Relaxed structures from a DFT study of these cases:
- tetrakis(dimethylamido)hafnium adsorbed on a full inhibitor layer of aniline (bound by aniline → C6H6N* + H*; 2.7 per nm²) on bare NiSi(010), in the setting Pnma, whose b is the shortest axis
- the reaction [C6H5N]H* + Hf(NMe2)4 → [C6H5N]Hf(NMe2)3* + HNMe2 (Hf(NMe2)4 = tetrakis(dimethylamido)hafnium) at a full inhibitor layer of aniline (bound by aniline → C6H6N* + H*; 2.7 per nm²) on bare NiSi(010), in the setting Pnma, whose b is the shortest axis
- the reaction Hf(NMe2)4 → C8H23HfN4* + H* (by C-H scission; Hf(NMe2)4 = tetrakis(dimethylamido)hafnium) at a full inhibitor layer of aniline (bound by aniline → C6H6N* + H*; 2.7 per nm²) on bare NiSi(010), in the setting Pnma, whose b is the shortest axis
- the reaction Hf(NMe2)4 → Hf(NMe2)3* + NMe2* (Hf(NMe2)4 = tetrakis(dimethylamido)hafnium) at a full inhibitor layer of aniline (bound by aniline → C6H6N* + H*; 2.7 per nm²) on bare NiSi(010), in the setting Pnma, whose b is the shortest axis
- tetrakis(dimethylamido)hafnium adsorbed on a full inhibitor layer of aniline (bound by aniline → C6H6N* + H*; 2.7 per nm²), less one molecule per cell, on bare NiSi(010), in the setting Pnma, whose b is the shortest axis
- the reaction [C6H5N]H* + Hf(NMe2)4 → [C6H5N]Hf(NMe2)3* + HNMe2 (Hf(NMe2)4 = tetrakis(dimethylamido)hafnium) at a full inhibitor layer of aniline (bound by aniline → C6H6N* + H*; 2.7 per nm²), less one molecule per cell, on bare NiSi(010), in the setting Pnma, whose b is the shortest axis
- the reaction Hf(NMe2)4 → Hf(NMe2)3* + NMe2* (Hf(NMe2)4 = tetrakis(dimethylamido)hafnium) at a full inhibitor layer of aniline (bound by aniline → C6H6N* + H*; 2.7 per nm²), less one molecule per cell, on bare NiSi(010), in the setting Pnma, whose b is the shortest axis
- the reaction Hf(NMe2)4 → C8H23HfN4* + H* (by C-H scission; Hf(NMe2)4 = tetrakis(dimethylamido)hafnium) at a full inhibitor layer of aniline (bound by aniline → C6H6N* + H*; 2.7 per nm²), less one molecule per cell, on bare NiSi(010), in the setting Pnma, whose b is the shortest axis

They can include metastable forms and reference structures, such as a clean host or a free molecule. Learned potentials proposed many of the starting structures, and made any amorphous part.

A slab (C20H38HfN6Ni40Si40), relaxed in r2SCAN+rVV10 with the first 32 atoms held:
145
Lattice="10.1792 0 0 0 11.0949 0 0 0 27.5" pbc="T T F"
Si 4.181 0.468 6
Si 9.271 0.468 6
Si 1.636 2.305 6
Si 6.726 2.305 6
Ni 5.048 3.819 6
Ni 10.138 3.819 6
Ni 2.503 4.502 6
Ni 7.593 4.502 6
Si 4.181 6.016 6
Si 9.271 6.016 6
Si 1.636 7.853 6
Si 6.726 7.853 6
Ni 5.048 9.367 6
Ni 10.138 9.367 6
Ni 2.503 10.049 6
Ni 7.593 10.049 6
Ni 2.586 1.045 7.674
Ni 7.676 1.045 7.674
Ni 0.041 1.728 7.674
Ni 5.131 1.728 7.674
Si 3.453 3.242 7.674
Si 8.543 3.242 7.674
Si 0.908 5.079 7.674
Si 5.998 5.079 7.674
Ni 2.586 6.593 7.674
Ni 7.676 6.593 7.674
Ni 0.041 7.276 7.674
Ni 5.131 7.276 7.674
Si 3.453 8.79 7.674
Si 8.543 8.79 7.674
Si 0.908 10.626 7.674
Si 5.998 10.626 7.674
Si 4.182 0.43 9.315
Si 9.273 0.416 9.314
Si 1.623 2.335 9.304
Si 6.69 2.346 9.294
Ni 2.505 4.525 9.341
Si 4.186 6.041 9.347
Si 1.655 7.862 9.333
Ni 5.027 9.328 9.31
Ni 10.136 9.336 9.321
Ni 5.027 3.847 9.39
Ni 10.138 3.847 9.354
Ni 7.583 4.532 9.367
Si 9.264 6.056 9.363
Si 6.735 7.829 9.37
Ni 2.486 10.03 9.376
Ni 7.566 10.015 9.372
Ni 2.563 1.045 10.92
Ni 7.623 1.014 10.876
Si 8.556 3.135 10.902
Ni 0.056 1.669 10.983
Ni 5.136 1.678 10.997
Si 3.416 3.132 10.97
Si 0.951 5.173 10.994
Si 5.99 5.177 11.049
Ni 2.62 6.658 11.019
Si 8.613 8.758 11.027
Si 0.846 10.616 11.017
Si 5.866 10.617 11.01
Ni 7.729 6.649 11.109
Ni 0.107 7.315 11.066
Ni 5.122 7.283 11.056
Si 3.523 8.844 11.107
Ni 10.158 3.762 12.326
Ni 7.651 4.503 12.341
Ni 7.508 10.036 12.347
Ni 5.035 3.737 12.421
Ni 2.437 4.365 12.441
Si 6.863 2.405 12.534
Ni 2.438 10.181 12.484
Si 9.103 0.569 12.608
Si 4.11 5.859 12.631
Si 1.664 8.063 12.643
Si 4.078 0.591 12.73
Si 9.419 5.926 12.694
Si 6.617 7.908 12.686
Ni 4.97 9.521 12.747
Ni 10.044 9.536 12.737
Si 1.641 2.203 12.793
N 7.976 1.605 13.927
H 1.965 7.398 13.939
H 4.144 6.432 14.009
H 8.351 8.654 14.146
H 7.052 10.841 14.143
H 8.884 3.476 14.185
H 7.498 5.366 14.382
C 9.882 6.347 14.514
C 6.489 7.261 14.485
N 9.296 8.739 14.54
C 7.261 0.635 14.764
C 8.582 2.626 14.801
H 0.489 4.368 14.757
N 5.14 9.261 14.78
C 6.971 6.068 15.028
H 1.745 9.374 15.036
H 5.755 10.05 14.953
H 6.313 1.054 15.117
H 2.854 4.008 15.135
H 4.569 4.394 15.209
C 9.67 7.543 15.219
H 9.252 9.502 15.206
H 9.462 2.241 15.311
C 0.231 5.291 15.267
C 5.736 8.073 15.34
H 4.287 9.547 15.272
Hf 2.654 1.32 15.361
H 7.845 2.981 15.528
H 7.875 0.334 15.617
C 3.747 3.938 15.774
H 0.047 0.166 15.913
H 2.85 8.435 16.033
C 2.236 9.349 16.013
N 4.037 2.555 16.118
N 2.983 10.574 16.231
C 6.781 5.728 16.36
H 6.037 2.949 16.603
C 0.459 5.374 16.633
C 9.824 7.613 16.6
H 3.56 4.547 16.671
H 7.21 4.812 16.749
C 5.516 7.737 16.671
N 1.172 1.724 16.763
H 1.476 9.22 16.787
C 0.165 0.69 16.871
C 5.151 2.458 17.025
H 9.358 1.102 17.14
H 0.881 4.528 17.149
H 9.561 8.535 17.111
H 5.41 1.419 17.232
C 6.057 6.568 17.192
C 0.125 6.532 17.319
H 4.911 8.381 17.296
C 3.382 10.703 17.627
H 0.419 11.038 17.639
H 3.553 0.652 17.899
H 4.312 10.162 17.856
H 4.937 2.959 17.983
H 2.157 3.084 18.026
C 1.343 2.358 18.052
H 5.9 6.314 18.234
H 2.605 10.316 18.3
H 0.427 2.877 18.377
H 0.247 6.6 18.394
H 1.577 1.622 18.84

A slab (C20H38HfN6Ni40Si40), relaxed in r2SCAN+rVV10 with the first 32 atoms held:
145
Lattice="10.1792 0 0 0 11.0949 0 0 0 27.5" pbc="T T F"
Si 4.181 0.468 6
Si 9.271 0.468 6
Si 1.636 2.305 6
Si 6.726 2.305 6
Ni 5.048 3.819 6
Ni 10.138 3.819 6
Ni 2.503 4.502 6
Ni 7.593 4.502 6
Si 4.181 6.016 6
Si 9.271 6.016 6
Si 1.636 7.853 6
Si 6.726 7.853 6
Ni 5.048 9.367 6
Ni 10.138 9.367 6
Ni 2.503 10.049 6
Ni 7.593 10.049 6
Ni 2.586 1.045 7.674
Ni 7.676 1.045 7.674
Ni 0.041 1.728 7.674
Ni 5.131 1.728 7.674
Si 3.453 3.242 7.674
Si 8.543 3.242 7.674
Si 0.908 5.079 7.674
Si 5.998 5.079 7.674
Ni 2.586 6.593 7.674
Ni 7.676 6.593 7.674
Ni 0.041 7.276 7.674
Ni 5.131 7.276 7.674
Si 3.453 8.79 7.674
Si 8.543 8.79 7.674
Si 0.908 10.626 7.674
Si 5.998 10.626 7.674
Si 4.189 0.431 9.312
Si 9.27 0.406 9.307
Si 1.62 2.335 9.304
Si 6.683 2.348 9.294
Ni 2.505 4.532 9.333
Si 4.18 6.046 9.348
Si 1.656 7.854 9.341
Ni 5.034 9.328 9.311
Ni 10.134 9.326 9.322
Ni 5.027 3.853 9.391
Ni 10.137 3.85 9.36
Ni 7.583 4.534 9.378
Si 9.264 6.064 9.375
Si 6.742 7.822 9.378
Ni 2.488 10.032 9.364
Ni 7.564 10.007 9.374
Ni 2.578 1.048 10.899
Ni 7.617 1.007 10.867
Si 8.553 3.128 10.903
Ni 0.045 1.651 10.975
Ni 5.133 1.678 11.011
Si 3.421 3.147 10.956
Si 0.964 5.165 11
Ni 2.621 6.667 11.043
Ni 5.119 7.285 11.046
Si 8.614 8.759 11.041
Si 0.847 10.61 11.005
Si 5.859 10.621 11.016
Si 5.988 5.17 11.069
Ni 7.73 6.651 11.135
Ni 0.113 7.307 11.088
Si 3.523 8.863 11.092
Ni 10.173 3.722 12.309
Ni 7.656 4.492 12.35
Ni 7.495 10.029 12.367
Si 6.856 2.4 12.521
Ni 5.021 3.723 12.452
Ni 2.459 4.371 12.466
Ni 2.442 10.216 12.47
Si 9.071 0.549 12.602
Si 4.123 5.866 12.635
Si 1.697 8.105 12.648
Si 1.703 2.215 12.716
Si 9.439 5.881 12.704
Si 6.585 7.926 12.692
Ni 10.041 9.523 12.73
Ni 4.951 9.555 12.745
Si 4.041 0.672 12.811
N 7.885 1.584 13.94
H 4.225 6.447 14.006
H 2.134 7.54 13.963
H 6.726 10.899 14.118
H 9.107 3.265 14.325
H 8.456 8.436 14.259
H 7.697 5.545 14.476
C 10.117 6.319 14.456
C 6.527 7.34 14.507
H 0.786 4.349 14.59
H 3.934 8.545 14.645
N 9.408 8.665 14.551
C 7.104 0.629 14.744
N 4.82 9.052 14.736
H 5.009 4.131 14.757
C 8.411 2.614 14.857
H 1.156 10.817 15.026
C 0.682 5.311 15.085
C 7.217 6.288 15.111
C 10.046 7.542 15.146
H 6.235 1.133 15.176
H 7.586 3.226 15.237
H 9.324 9.419 15.224
H 9.787 0.463 15.298
H 4.617 9.884 15.313
Hf 3.065 1.647 15.362
C 5.77 8.162 15.357
H 7.712 0.215 15.554
H 8.927 2.145 15.69
C 0.569 0.264 15.789
C 4.84 4.212 15.839
H 4.466 5.227 16.039
N 1.232 1.464 16.23
N 3.93 3.196 16.31
H 5.809 4.115 16.346
C 1.344 5.497 16.291
C 0.472 7.717 16.387
C 7.335 6.169 16.489
H 2.473 9.738 16.467
N 3.937 0.171 16.59
H 0.393 10.671 16.628
H 1.954 4.694 16.678
C 5.874 8.052 16.738
H 7.942 5.375 16.911
H 0.356 8.663 16.903
C 1.229 6.707 16.959
H 5.596 1.354 17.149
C 3.086 10.256 17.207
C 6.696 7.085 17.309
H 9.764 2.081 17.408
H 5.297 8.704 17.376
C 5.076 0.448 17.457
C 0.677 1.981 17.46
H 5.809 10.724 17.45
H 1.075 2.969 17.685
H 3.672 9.483 17.714
C 3.819 3.272 17.758
H 1.719 6.868 17.913
H 2.415 10.685 17.968
H 3.354 4.217 18.077
H 3.228 2.448 18.162
H 4.812 3.235 18.227
H 0.886 1.32 18.317
H 6.793 7.026 18.387
H 4.762 0.588 18.502

A slab (C20H38HfN6Ni40Si40), relaxed in r2SCAN+rVV10 with the first 32 atoms held:
145
Lattice="10.1792 0 0 0 11.0949 0 0 0 27.5" pbc="T T F"
Si 4.181 0.468 6
Si 9.271 0.468 6
Si 1.636 2.305 6
Si 6.726 2.305 6
Ni 5.048 3.819 6
Ni 10.138 3.819 6
Ni 2.503 4.502 6
Ni 7.593 4.502 6
Si 4.181 6.016 6
Si 9.271 6.016 6
Si 1.636 7.853 6
Si 6.726 7.853 6
Ni 5.048 9.367 6
Ni 10.138 9.367 6
Ni 2.503 10.049 6
Ni 7.593 10.049 6
Ni 2.586 1.045 7.674
Ni 7.676 1.045 7.674
Ni 0.041 1.728 7.674
Ni 5.131 1.728 7.674
Si 3.453 3.242 7.674
Si 8.543 3.242 7.674
Si 0.908 5.079 7.674
Si 5.998 5.079 7.674
Ni 2.586 6.593 7.674
Ni 7.676 6.593 7.674
Ni 0.041 7.276 7.674
Ni 5.131 7.276 7.674
Si 3.453 8.79 7.674
Si 8.543 8.79 7.674
Si 0.908 10.626 7.674
Si 5.998 10.626 7.674
Si 1.584 2.41 9.244
Si 4.221 0.382 9.286
Si 9.219 0.404 9.288
Si 6.739 2.316 9.32
Ni 7.592 4.54 9.341
Ni 2.504 4.557 9.331
Si 1.632 7.847 9.338
Ni 5.06 9.309 9.329
Ni 10.107 9.318 9.316
Ni 5.071 3.857 9.392
Ni 10.088 3.873 9.375
Si 4.207 6.056 9.359
Si 9.243 6.087 9.382
Si 6.757 7.781 9.427
Ni 2.48 10.005 9.359
Ni 7.559 9.989 9.394
Ni 2.54 1.037 10.697
Ni 0.003 1.675 10.877
Ni 5.152 1.714 10.921
Si 3.43 3.162 10.907
Ni 7.677 1.037 11.026
Si 8.462 3.179 10.966
Si 0.922 5.161 11.021
Si 6.079 5.156 11.038
Ni 2.615 6.628 11.011
Si 0.758 10.635 10.978
Si 5.94 10.631 11.032
Ni 0.073 7.279 11.088
Ni 5.157 7.268 11.122
Si 3.545 8.834 11.068
Si 8.593 8.8 11.103
Ni 7.729 6.654 11.294
Ni 10.143 3.682 12.297
Ni 2.419 10.244 12.349
Ni 5.075 3.74 12.402
Si 1.675 2.148 12.505
Ni 2.439 4.32 12.461
Ni 7.539 10.106 12.502
Si 4.017 0.687 12.562
Si 4.096 5.824 12.615
Si 1.705 8.082 12.565
Si 6.77 2.234 12.678
Ni 7.589 4.4 12.729
Ni 10.086 9.444 12.694
Ni 4.922 9.649 12.742
Si 9.319 0.507 12.759
Si 9.41 5.838 12.775
Si 6.558 8.047 12.833
H 6.06 4.499 13.403
H 2.215 7.55 13.868
H 4.169 6.33 14.013
H 8.559 8.28 14.241
H 1.113 4.355 14.447
C 0.097 6.256 14.436
N 7.207 2.184 14.491
H 9.071 3.294 14.477
C 7.969 3.472 14.457
H 3.465 8.683 14.475
N 9.482 8.567 14.559
N 4.402 9.084 14.598
C 6.276 7.516 14.663
C 1.02 5.324 14.942
H 2.588 0.242 14.982
H 7.84 6.086 14.961
H 1.113 10.388 15.029
H 5.374 3.135 15.052
C 0.033 7.489 15.115
H 9.334 9.33 15.23
H 4.264 9.927 15.15
H 5.428 1.381 15.279
H 7.703 4.096 15.308
C 5.214 8.14 15.327
C 6.016 2.297 15.36
C 7.007 6.598 15.42
H 6.813 10.434 15.376
Hf 9.141 1.355 15.647
C 1.717 11.087 15.613
N 0.986 1.182 15.977
H 2.724 2.373 15.963
C 1.839 5.583 16.034
H 2.571 4.85 16.348
C 0.793 7.725 16.259
H 6.329 2.453 16.394
C 7.199 10.205 16.377
H 7.215 9.118 16.486
H 2.093 10.564 16.511
C 1.892 2.1 16.632
C 4.891 7.878 16.649
N 8.535 10.736 16.55
H 9.761 4.32 16.687
C 6.697 6.32 16.746
C 1.694 6.778 16.721
H 0.712 8.681 16.756
H 1.387 3.014 16.932
H 4.059 8.406 17.102
H 6.49 10.592 17.129
N 8.728 2.568 17.274
H 7.292 5.602 17.292
C 5.635 6.959 17.373
H 2.334 1.644 17.533
C 9.337 3.846 17.573
H 2.286 6.977 17.605
H 9.126 9.142 17.802
C 9.117 10.24 17.788
H 10.137 10.611 17.909
H 8.608 4.542 18.008
H 7.394 1.226 18.211
H 10.141 3.752 18.32
C 7.939 2.147 18.415
H 5.395 6.748 18.409
H 7.198 2.919 18.68
H 8.535 10.562 18.662
H 8.56 1.985 19.31

A slab (C20H38HfN6Ni40Si40), relaxed in r2SCAN+rVV10 with the first 32 atoms held:
145
Lattice="10.1792 0 0 0 11.0949 0 0 0 27.5" pbc="T T F"
Si 4.181 0.468 6
Si 9.271 0.468 6
Si 1.636 2.305 6
Si 6.726 2.305 6
Ni 5.048 3.819 6
Ni 10.138 3.819 6
Ni 2.503 4.502 6
Ni 7.593 4.502 6
Si 4.181 6.016 6
Si 9.271 6.016 6
Si 1.636 7.853 6
Si 6.726 7.853 6
Ni 5.048 9.367 6
Ni 10.138 9.367 6
Ni 2.503 10.049 6
Ni 7.593 10.049 6
Ni 2.586 1.045 7.674
Ni 7.676 1.045 7.674
Ni 0.041 1.728 7.674
Ni 5.131 1.728 7.674
Si 3.453 3.242 7.674
Si 8.543 3.242 7.674
Si 0.908 5.079 7.674
Si 5.998 5.079 7.674
Ni 2.586 6.593 7.674
Ni 7.676 6.593 7.674
Ni 0.041 7.276 7.674
Ni 5.131 7.276 7.674
Si 3.453 8.79 7.674
Si 8.543 8.79 7.674
Si 0.908 10.626 7.674
Si 5.998 10.626 7.674
Si 4.214 0.396 9.303
Si 9.226 0.421 9.304
Si 6.724 2.298 9.329
Si 1.581 2.382 9.263
Ni 2.504 4.548 9.329
Ni 7.599 4.528 9.347
Si 1.633 7.859 9.333
Ni 5.062 9.318 9.328
Ni 10.107 9.33 9.313
Ni 5.072 3.851 9.391
Ni 10.094 3.861 9.37
Si 4.206 6.056 9.355
Si 9.244 6.081 9.371
Si 6.76 7.796 9.416
Ni 2.481 10.014 9.365
Ni 7.561 10.003 9.389
Ni 2.535 1.031 10.754
Ni 0.003 1.668 10.937
Si 3.426 3.155 10.901
Ni 7.665 1.026 11.041
Ni 5.137 1.705 10.969
Si 8.477 3.156 10.956
Si 0.913 5.176 10.997
Si 6.087 5.187 11.003
Ni 2.616 6.63 10.994
Si 0.753 10.625 10.998
Ni 0.069 7.288 11.068
Ni 5.18 7.283 11.118
Si 3.544 8.815 11.056
Si 8.59 8.814 11.092
Si 5.929 10.612 11.052
Ni 7.748 6.66 11.273
Ni 10.136 3.732 12.305
Ni 2.423 10.189 12.346
Ni 5.071 3.802 12.351
Ni 2.446 4.366 12.414
Si 1.68 2.22 12.523
Ni 7.525 10.08 12.526
Si 4.017 0.612 12.598
Si 6.702 2.259 12.635
Si 4.098 5.865 12.598
Si 1.692 8.049 12.561
Ni 7.633 4.407 12.678
Ni 10.077 9.416 12.692
Si 9.265 0.468 12.779
Si 9.426 5.894 12.773
Ni 4.932 9.573 12.754
Si 6.61 8.01 12.85
H 6.103 4.582 13.301
H 2.156 7.499 13.874
H 4.148 6.32 14.014
H 9.07 2.973 14.325
C 8.039 3.384 14.357
H 3.496 8.432 14.401
H 1.338 10.949 14.438
N 7.045 2.253 14.455
H 0.917 4.34 14.529
C 0.038 6.297 14.479
H 8.554 8.527 14.471
N 9.555 8.666 14.611
N 4.398 8.892 14.578
C 6.355 7.436 14.67
H 7.947 6.034 14.949
H 5.572 3.714 14.963
C 0.844 5.297 15.041
H 5.037 2.038 15.104
H 4.177 9.703 15.15
H 7.944 4.04 15.22
C 0.01 7.523 15.173
H 9.655 9.462 15.247
C 5.883 2.706 15.26
C 5.234 7.971 15.311
C 7.08 6.489 15.4
C 1.527 -0.001 15.503
H 5.565 0.103 15.535
H 2.265 0.814 15.598
Hf 8.6 1.024 15.674
H 2.007 10.174 15.882
N 0.305 0.285 16.223
C 1.59 5.479 16.199
H 6.157 2.728 16.317
C 0.698 7.692 16.372
H 0.142 3.181 16.508
N 7.383 10.725 16.489
C 5.937 10.896 16.516
H 2.225 4.679 16.564
C 4.843 7.578 16.585
C 6.711 6.092 16.68
H 5.461 9.954 16.794
C 1.491 6.677 16.889
H 0.625 8.645 16.884
H 3.944 8.008 17.014
N 8.547 2.337 17.243
H 7.309 5.355 17.206
H 7.399 8.739 17.211
H 5.608 0.548 17.253
C 9.607 3.316 17.325
H 9.248 4.354 17.265
C 5.581 6.631 17.28
C 7.796 9.728 17.466
H 8.881 9.656 17.513
C 0.639 0.318 17.645
H 2.025 6.826 17.82
H 1.405 1.08 17.854
H 1.062 10.45 17.975
H 9.948 0.534 18.264
H 10.168 3.221 18.268
H 5.279 6.322 18.274
H 6.973 1.561 18.392
C 7.73 2.345 18.429
H 7.433 9.982 18.474
H 7.212 3.308 18.572
H 8.337 2.181 19.335

A slab (C12H14N2Ni40Si40), relaxed in r2SCAN+rVV10 with the first 32 atoms held:
108
Lattice="10.1792 0 0 0 11.0949 0 0 0 25" pbc="T T F"
Si 4.181 0.468 6
Si 9.271 0.468 6
Si 1.636 2.305 6
Si 6.726 2.305 6
Ni 5.048 3.819 6
Ni 10.138 3.819 6
Ni 2.503 4.502 6
Ni 7.593 4.502 6
Si 4.181 6.016 6
Si 9.271 6.016 6
Si 1.636 7.853 6
Si 6.726 7.853 6
Ni 5.048 9.367 6
Ni 10.138 9.367 6
Ni 2.503 10.049 6
Ni 7.593 10.049 6
Ni 2.586 1.045 7.674
Ni 7.676 1.045 7.674
Ni 0.041 1.728 7.674
Ni 5.131 1.728 7.674
Si 3.453 3.242 7.674
Si 8.543 3.242 7.674
Si 0.908 5.079 7.674
Si 5.998 5.079 7.674
Ni 2.586 6.593 7.674
Ni 7.676 6.593 7.674
Ni 0.041 7.276 7.674
Ni 5.131 7.276 7.674
Si 3.453 8.79 7.674
Si 8.543 8.79 7.674
Si 0.908 10.626 7.674
Si 5.998 10.626 7.674
Si 4.176 0.267 9.172
Si 9.253 0.27 9.187
Si 1.619 2.496 9.176
Si 6.733 2.493 9.179
Ni 5.039 9.249 9.339
Ni 10.12 9.258 9.35
Ni 5.019 3.933 9.37
Ni 10.095 3.933 9.38
Ni 2.486 4.606 9.363
Ni 7.571 4.621 9.393
Si 4.183 6.107 9.398
Si 9.259 6.131 9.43
Si 1.64 7.768 9.399
Ni 2.463 9.936 9.378
Ni 7.547 9.919 9.407
Si 6.74 7.729 9.451
Ni 2.556 1.058 10.55
Ni 5.13 1.703 10.546
Ni 7.649 1.058 10.606
Ni 0.024 1.684 10.597
Si 3.427 3.14 10.877
Si 8.503 3.151 10.893
Si 0.832 10.656 10.948
Si 5.913 10.683 10.938
Si 0.931 5.076 11.179
Si 6.013 5.051 11.222
Ni 2.602 6.636 11.15
Ni 5.115 7.229 11.181
Ni 0.072 7.27 11.189
Si 8.572 8.821 11.222
Si 3.583 8.911 11.201
Ni 7.679 6.651 11.318
Ni 10.11 3.42 12.42
Ni 7.553 10.436 12.45
Ni 2.482 10.533 12.444
Si 9.336 0.799 12.534
Si 4.225 0.969 12.504
Si 1.669 1.872 12.514
Ni 5.018 3.363 12.456
Si 6.87 1.976 12.568
Ni 2.425 4.101 12.551
Ni 7.592 4.214 12.569
Si 1.73 8.267 12.645
Si 4.102 5.612 12.695
Ni 10.095 9.639 12.726
Si 9.33 5.729 12.787
Si 6.564 8.208 12.758
Ni 4.984 9.861 12.767
H 2.209 7.734 13.962
H 4.308 6.137 14.077
H 8.514 8.493 14.272
C 10.059 6.264 14.487
N 9.483 8.685 14.522
H 7.537 5.831 14.594
C 6.363 7.635 14.579
H 0.544 4.236 14.724
N 4.753 9.486 14.737
H 3.749 9.368 14.871
C 10.094 7.531 15.108
C 0.569 5.236 15.155
C 6.888 6.48 15.173
H 9.453 9.44 15.2
H 5.002 10.363 15.188
C 5.451 8.367 15.35
C 1.289 5.436 16.323
C 0.612 7.73 16.299
C 6.57 6.103 16.469
C 5.119 8 16.648
H 0.619 8.722 16.743
H 1.824 4.609 16.776
H 7.001 5.198 16.882
C 1.309 6.697 16.903
C 5.69 6.871 17.22
H 4.393 8.59 17.199
H 1.857 6.876 17.821
H 5.431 6.584 18.232

A slab (C18H31HfN5Ni40Si40), relaxed in r2SCAN+rVV10 with the first 32 atoms held:
135
Lattice="10.1792 0 0 0 11.0949 0 0 0 27.5" pbc="T T F"
Si 4.181 0.468 6
Si 9.271 0.468 6
Si 1.636 2.305 6
Si 6.726 2.305 6
Ni 5.048 3.819 6
Ni 10.138 3.819 6
Ni 2.503 4.502 6
Ni 7.593 4.502 6
Si 4.181 6.016 6
Si 9.271 6.016 6
Si 1.636 7.853 6
Si 6.726 7.853 6
Ni 5.048 9.367 6
Ni 10.138 9.367 6
Ni 2.503 10.049 6
Ni 7.593 10.049 6
Ni 2.586 1.045 7.674
Ni 7.676 1.045 7.674
Ni 0.041 1.728 7.674
Ni 5.131 1.728 7.674
Si 3.453 3.242 7.674
Si 8.543 3.242 7.674
Si 0.908 5.079 7.674
Si 5.998 5.079 7.674
Ni 2.586 6.593 7.674
Ni 7.676 6.593 7.674
Ni 0.041 7.276 7.674
Ni 5.131 7.276 7.674
Si 3.453 8.79 7.674
Si 8.543 8.79 7.674
Si 0.908 10.626 7.674
Si 5.998 10.626 7.674
Si 1.624 2.42 9.224
Si 4.214 0.371 9.263
Si 9.209 0.353 9.255
Si 6.728 2.354 9.299
Ni 2.5 4.574 9.33
Ni 5.047 9.306 9.333
Ni 10.117 9.291 9.309
Ni 2.491 9.993 9.35
Ni 5.048 3.875 9.378
Ni 10.108 3.885 9.37
Ni 7.583 4.555 9.385
Si 4.202 6.077 9.375
Si 9.252 6.094 9.398
Si 1.645 7.823 9.356
Si 6.744 7.783 9.419
Ni 7.546 9.984 9.423
Ni 2.555 1.034 10.717
Ni 0.026 1.675 10.733
Ni 5.148 1.707 10.869
Si 3.406 3.143 10.875
Si 8.512 3.157 10.929
Si 0.845 10.595 10.929
Ni 7.633 1.057 10.988
Si 0.94 5.144 11.05
Si 5.901 10.637 11.034
Si 6.015 5.177 11.091
Ni 2.622 6.644 11.064
Ni 0.095 7.283 11.126
Ni 5.141 7.299 11.135
Si 8.6 8.78 11.119
Si 3.55 8.877 11.123
Ni 7.724 6.663 11.244
Ni 10.136 3.635 12.339
Ni 4.973 3.71 12.344
Ni 2.429 10.289 12.438
Si 9.344 0.501 12.483
Si 1.623 2.081 12.534
Ni 2.436 4.271 12.46
Ni 7.609 4.414 12.463
Ni 7.549 10.153 12.469
Si 4.05 0.736 12.575
Si 1.741 8.107 12.633
Si 6.718 2.319 12.662
Si 4.1 5.803 12.661
Ni 10.12 9.484 12.709
Si 9.406 5.821 12.761
Si 6.613 8.051 12.8
Ni 4.975 9.663 12.81
H 2.172 7.566 13.959
H 4.193 6.31 14.059
H 8.575 8.503 14.334
N 6.576 1.854 14.504
C 10.091 6.242 14.512
N 9.564 8.648 14.547
H 4.791 3.014 14.607
C 6.41 7.453 14.606
H 0.505 4.192 14.74
H 7.761 5.788 14.69
N 4.678 9.178 14.712
H 3.676 9.012 14.825
H 8.533 1.107 14.874
H 8.383 2.869 14.977
Hf 5.085 0.169 15.15
C 7.883 1.919 15.202
C 5.734 2.893 15.153
H 6.229 3.866 15.158
C 0.513 5.177 15.204
C 7.031 6.373 15.237
C 10.118 7.487 15.165
H 9.612 9.432 15.188
C 5.389 8.108 15.321
H 3.023 2.75 15.454
H 7.595 10.084 15.463
H 1.578 1.763 15.617
C 2.573 1.958 16.05
N 3.372 0.753 16.059
H 5.531 2.609 16.198
H 1.74 10.518 16.247
H 7.719 1.835 16.279
C 1.137 5.332 16.435
C 0.538 7.647 16.412
C 6.718 5.983 16.534
C 7.451 10.185 16.55
C 5.032 7.685 16.602
C 2.656 10.812 16.786
N 6.218 10.893 16.807
H 1.606 4.482 16.914
H 0.523 8.626 16.883
H 3.267 9.92 16.926
H 8.329 10.722 16.948
H 7.249 5.155 16.991
C 1.15 6.579 17.047
H 7.447 9.17 16.972
H 2.425 2.33 17.075
H 4.212 8.174 17.116
C 5.703 6.639 17.218
H 2.359 0.07 17.784
H 1.622 6.718 18.013
H 5.425 6.333 18.22
C 5.961 11.041 18.219
H 5.014 0.464 18.38
H 6.755 0.525 18.716
H 5.914 10.063 18.723
